Simulation summary

We ran r²SCAN+rVV10 shifted to the HSE06 gap on NbBr2F2 (Immm) and found that its refractive index at 589 nm (along a) is 2.62, its refractive index at 589 nm (along b) is 1.88 and its refractive index at 589 nm (along c) is 2.12.